{"compound": "SrNbO2Se", "space_group": "P4/mmm", "system": "at 5 GPa", "method": "revTPSS", "DOS within ~0.2 eV of E_F [states/eV per atom]": 0.278}